According to DFT-PBEsol, the point defect Hf_{In} (7-fold site) in In7Pd3 [Im-3m] (1 in 28) has an energy of substitution of 0.58 eV. According to WC, the point defect Br_{B} (site 1 of 2) in beta-molybdenum diboride (1 in 16) (remark: doubtful: it includes the strain energy of another functional's geometry) has an energy of substitution of 5.40 eV. According to DFT-PBEsol, the point defect Ni_{Ir} in Co6IrTi [P4/mmm] (1 in 4) has an energy of substitution of 0.11 eV. At the DFT-PBEsol level, the point defect Ni_{Si} in X1-lutetium monosilicate (1 in 4) shows an energy of substitution of 8.24 eV.